Simulation summary

| formula | symmetry | system | theory | remark | result |
|---|---|---|---|---|---|
| hexagonal Y3Au2Ag3(10-10) | P-62m, hexagonal | 12.8-Å-thick slab | PET-OMat-S (machine-learned potential) | - | surface formation energy 1.15 J/m^2 |
| tetragonal TiNb2Ga4 | I4/mmm, tetragonal | W at the Ti position (W_Ti), substitution level 1/4 | HSE12 | - | density of states N(E) averaged over approximately EF ± 0.4 eV 0.310 states/eV per atom |
| monoclinic CdZnSeTe(0 1 0) | Cc, monoclinic | 17.2-Å-thick slab | DFT (PBEsol) | - | surface formation energy 0.33 J/m^2 |
| orthorhombic TaMoRh8 | Cmmm, orthorhombic | - | r²SCAN+rVV10 | - | atomic volume 14.2 Å³ per atom |
| tetragonal Ir2Ni3Cu3Al8 | P4mm, tetragonal | Zn at the Cu position (Zn_Cu) (next to 8 Al, 1 Cu and 5 Ir), substitution level 1/6 | HISS | - | density of states N(E) averaged over approximately EF ± 0.4 eV 0.241 states/eV per atom |
| monoclinic Ca2Nb3O8 | C2/m, monoclinic | Bi at the Nb position (Bi_Nb) (site 2 of 2), substitution level 1/6 | DFT (r2SCAN) | - | ΔE_sub 4.34 eV |
| tetragonal Ti4Ag3(1 1 0) | I4/mmm, tetragonal | 6.1-Å-thick slab | r²SCAN+rVV10 | - | density of states N(E) averaged over approximately EF ± 0.2 eV 1.431 states/eV per atom |
| tetragonal Sr4PdAu7Sn2Ge6 | I-42m, tetragonal | - | PET-OMAD-S (machine-learned potential) | - | bulk modulus B 78 GPa |
| orthorhombic Ba2Au3Ga4Ge | C222, orthorhombic | Cd at the Ga position (Cd_Ga) (site 2 of 3), substitution level 1/12 | MS-PBEl | - | density of states N(E) averaged over approximately EF ± 0.4 eV 0.476 states/eV per atom |
| Au2SeCl2 | P-1 | - | DFT (PBEsol) | - | bulk modulus B 17 GPa |
| tetragonal CaMg2Cu2 | I4/mmm, tetragonal | - | OFR2 | - | calculated energy band gap 0.00 eV |
| PbSnSe2 | Cmmm | (001) surface, 15.1 Å film | BEEF-vdW | - | IP 4.31 eV |
| rhombohedral GaAl6As6Sb | R3m, rhombohedral | neutral Sb on the As site (Sb_As) (site 1 of 6), 42-atom supercell, referenced to the pure elements | DFT (r2SCAN) | - | formation energy 0.65 eV |
| orthorhombic Y3SnGe3 | Cmcm, orthorhombic | - | DFT (r2SCAN) | - | formation energy from the elements -0.88 eV/atom |
| monoclinic Y3Ag2Si4 | C2/m, monoclinic | neutral Y vacancy (V_Y) (site 1 of 2), 27-atom supercell | DFT (r2SCAN) | - | density of states N(E) averaged over approximately EF ± 0.4 eV 0.344 states/eV per atom |
| orthorhombic CuZn3Ga(1 0 0) | Cmcm, orthorhombic | 6.4-Å-thick slab | DFT (PBEsol) | - | vacuum work function 4.60 eV |
| cubic PdAl2 | Fm-3m, cubic | Ti at the Al position (Ti_Al), substitution level 1/32 | r²SCAN+D3(BJ) | doubtful | ΔE_sub 0.82 eV |
| hexagonal Ta4ZnGaC2(11-20) | P-6m2, hexagonal | 4.6-Å-thick slab | DFT (PBEsol) | doubtful | density of states N(E) averaged over approximately EF ± 0.2 eV 0.550 states/eV per atom |
| HgZnSSe | P2221 | (110) surface, 4.1 Å film | hybrid DFT (HSE06) | - | calculated energy band gap 2.71 eV |
| monoclinic In2Ga3P2Sb3 | Cm, monoclinic | Sn at the In position (Sn_In) (next to 2 P and 2 Sb), substitution level 1/6 | MS0 | doubtful: it includes the strain energy of another functional's geometry | ΔE_sub 0.82 eV |
| NaLi2AgIn2Ga2S8 | C2 | - | PBEsol+D3(BJ) | - | electron effective mass m* 0.23 m0 |
| trigonal Co2AlSi2 | P-3m1, trigonal | Ru at the Co position (Ru_Co), substitution level 1/12 | DFT (r2SCAN) | - | unit-cell parameter a 3.912 Å; length of lattice vector c 4.621 Å; ⟨dNN⟩ (dopant site, 11-fold coordination) 2.519 Å; ΔV/V (per-atom volumes) 1.763 % |
| tetragonal Ti6Ga2C | P4/mmm, tetragonal | neutral Ti vacancy (V_Ti) (12-fold site), 36-atom supercell | r²SCAN+D3(BJ)-ATM | - | density of states N(E) averaged over approximately EF ± 0.4 eV 0.895 states/eV per atom |
| wolframite-type InVO4 | P2/c, monoclinic | Li at the vanadium position (Li_V), substitution level 1/4 | DFT (r2SCAN) | - | unit-cell parameter a 4.698 Å; unit-cell edge length b 5.765 Å; length of lattice vector c 5.183 Å; ⟨dNN⟩ (dopant site, 6-fold coordination) 2.121 Å; ΔV/V (per-atom volumes) 6.284 % |